Computed values

At the r2SCAN level, a Zn atom (neighbours O at 1.85, 1.88 and 1.89 Å; nearest metal Zn at 2.73 Å; 2.55 Å from the defect) at an O vacancy holding two H (charge +1; as H2; the missing O was bonded to 1 Ga and 2 Zn; nearest metals Ga at 1.8 Å, Zn at 2.6 Å, Zn at 2.8 Å, In at 3.1 Å and Ga at 3.7 Å) in low-density amorphous InGaZnO₄ (4.75 g/cm³) (remark: not checked against measurements; a learned potential made the glass; the structure isn't a minimum in HSE06; the isotropic part lacks core polarization; this form is never the stable one in HSE06) shows an isotropic part of the ⁶⁷Zn hyperfine interaction of -2.3 MHz, a principal value of A(⁶⁷Zn) with the smallest magnitude of 0.4 MHz, a principal ⁶⁷Zn HFCC (middle in magnitude) of -2.5 MHz and a principal ⁶⁷Zn hyperfine coupling constant of largest magnitude of -4.6 MHz. According to ωB97M-V//ωB97X-D3(BJ), the gas-phase dissociation PMe⁻ → P + CH3⁻ (remark: not checked against measurements) has a reaction energy for dissociation at 0 K of 3.37 eV.